Relaxed structures from a DFT study of Al on Si's site next to Ti on Hf's site in HfSiO4 (I41/amd)

They can include metastable forms, forms that only their symmetry keeps from distorting, and reference structures, such as a clean host or a free molecule. Many lattices were held, and may come from another functional. Learned potentials proposed many of the starting structures, and made any amorphous part.

A supercell with the defect (1 Al, 29 Hf, 120 O, 29 Si and 1 Ti atoms, charge +1, net moment 2 μB), relaxed in HSE06:
180
Lattice="9.8718 3.2906 8.9562 3.2906 -9.8718 -8.9562 -3.2906 9.8718 -8.9562" pbc="T T T"
O 0.007 0.426 -16.75
Si 0.005 1.641 -15.67
O 1.27 -1.628 -15.265
O 1.219 1.632 -14.587
Hf 3.301 1.649 -14.188
O 3.389 -0.494 -13.805
O -0.002 3.716 -13.102
Si 3.313 -1.724 -12.703
Hf 0.003 1.647 -12.688
O 2.087 -4.97 -12.277
O 2.094 1.597 -12.288
O 4.508 1.651 -12.276
O 4.561 -1.751 -11.664
O 2.116 -1.602 -11.613
Si 3.296 -4.945 -11.191
Si 3.299 1.631 -11.192
Hf 0 4.932 -11.2
O 0.001 0.436 -10.783
O 0.012 2.861 -10.788
O 6.581 2.883 -10.765
O 6.581 0.459 -10.695
O 3.304 -6.154 -10.107
O 3.284 -3.724 -10.117
O 3.331 0.419 -10.11
O 3.279 2.848 -10.111
Hf 3.289 -8.228 -9.699
Hf 3.288 -1.654 -9.689
Si 0.006 1.651 -9.702
Si 6.58 1.694 -9.66
Hf 3.284 4.922 -9.709
O 1.216 -1.638 -9.299
O 5.368 -1.637 -9.282
O -1.212 4.951 -9.297
O 1.214 4.955 -9.292
O 5.357 4.956 -9.288
O 5.373 -4.948 -8.615
O 1.218 1.655 -8.618
O 5.369 1.694 -8.582
O 7.8 1.687 -8.588
O -1.18 8.21 -8.592
Hf 3.293 -4.942 -8.202
Si 6.581 -1.641 -8.194
Hf 3.295 1.649 -8.197
Si 6.574 4.946 -8.21
Si 0 4.986 -8.212
O 3.296 -7.019 -7.796
O 3.29 -2.858 -7.803
O 3.286 -0.433 -7.795
O 3.294 3.745 -7.789
O 3.236 6.188 -7.788
O 6.578 -2.864 -7.127
O 6.58 -0.424 -7.121
O 6.574 3.74 -7.114
O 0.006 3.773 -7.126
O -0.017 6.23 -7.148
O 6.568 6.163 -7.133
Ti -0.143 8.205 -6.8
Hf 6.58 -4.952 -6.724
Si 3.287 -1.649 -6.714
Hf 0 1.658 -6.721
Hf 6.591 1.656 -6.695
Si 3.278 4.966 -6.712
O 4.408 8.237 -6.455
O 2.056 -4.935 -6.301
O 4.495 -4.942 -6.307
O 2.08 1.638 -6.303
O 4.508 1.631 -6.291
O 8.701 1.646 -6.307
O 1.67 8.379 -6.097
O 2.073 -1.657 -5.634
O 4.502 -1.652 -5.636
O 8.658 -1.64 -5.65
O 8.661 4.938 -5.634
O 2.072 4.954 -5.619
O 4.486 4.967 -5.615
Al 3.218 8.401 -5.251
Si 3.277 -4.941 -5.228
Hf 6.584 -1.651 -5.234
Si 3.29 1.608 -5.221
Si 9.909 1.649 -5.224
Hf -0.011 4.931 -5.225
Hf 6.584 4.943 -5.229
O 6.58 -6.161 -4.822
O 6.583 -3.734 -4.821
O 0.002 0.431 -4.818
O 6.593 0.434 -4.81
O 0.009 2.853 -4.817
O 6.583 2.862 -4.811
O -0.11 6.954 -4.81
O 6.532 7.02 -4.828
O 9.869 -3.719 -4.154
O 9.911 0.436 -4.153
O 3.287 -3.732 -4.138
O 3.288 0.405 -4.129
O 3.291 2.82 -4.135
O 9.901 2.861 -4.147
O 3.265 6.979 -4.14
O 3.311 9.504 -3.978
Hf 9.889 -1.646 -3.752
Si 6.582 -4.945 -3.737
Hf 3.293 -1.665 -3.727
Si 0.004 1.64 -3.732
Si 6.588 1.647 -3.727
Hf 3.289 4.824 -3.7
Si 6.564 8.227 -3.739
O 1.223 -1.66 -3.316
O 5.376 -1.655 -3.337
O 7.813 -1.646 -3.344
O 1.226 4.936 -3.312
O 5.362 4.933 -3.317
O 7.791 4.945 -3.326
O 5.369 -4.949 -2.654
O 7.794 -4.947 -2.654
O 7.808 1.653 -2.655
O 5.35 8.189 -2.654
O 7.782 8.23 -2.663
O 1.219 1.636 -2.65
O 5.373 1.646 -2.644
Si 6.598 -1.65 -2.277
Hf 9.874 -4.924 -2.248
Hf 3.291 1.607 -2.216
Hf 9.884 1.653 -2.247
Si 6.582 4.937 -2.239
Hf 3.308 8.288 -2.171
O 9.901 -2.855 -1.85
O 9.916 -0.422 -1.853
O 3.318 -2.868 -1.808
O 3.32 -0.455 -1.801
O 3.295 3.699 -1.815
O 3.301 6.14 -1.829
O 6.604 -2.861 -1.189
O 6.601 -0.433 -1.194
O 6.584 3.722 -1.159
O 6.583 6.148 -1.157
O 6.576 10.301 -1.155
Si 9.925 -1.638 -0.781
Si 3.339 -1.664 -0.715
Hf 6.581 1.655 -0.749
Si 3.295 4.933 -0.744
Hf 6.591 8.22 -0.743
O 11.082 -4.933 -0.331
O 2.076 1.618 -0.337
O 4.502 1.603 -0.323
O 8.66 1.639 -0.343
O 4.51 8.239 -0.314
O 8.691 -1.637 0.269
O 11.101 -1.645 0.334
O 4.505 4.92 0.34
O 8.664 4.95 0.336
O 4.534 -1.66 0.394
Hf 6.661 -1.638 0.629
Si 9.871 1.653 0.741
Hf 6.584 4.934 0.747
Hf 6.576 11.521 0.737
Si 3.28 1.581 0.755
O 6.559 0.416 1.148
O 6.581 7.016 1.147
O 6.587 2.849 1.154
O 6.6 9.448 1.158
O 3.232 0.35 1.824
O 9.868 0.435 1.817
O 3.295 2.803 1.836
O 9.871 2.866 1.823
Hf 9.833 -1.637 2.221
Si 6.582 1.635 2.235
Si 6.582 8.227 2.231
O 5.368 4.927 2.643
O 7.796 4.943 2.643
O 5.367 1.612 3.315
O 7.792 1.628 3.319
O 7.793 8.215 3.312
Hf 9.867 1.65 3.729
Si 6.581 4.938 3.725
O 9.82 -0.434 4.133
O 6.585 3.73 4.81
Hf 6.59 1.661 5.266
O 8.667 1.667 5.647
O 8.664 4.932 6.308
Si 9.883 1.644 6.72
O 9.895 2.85 7.811
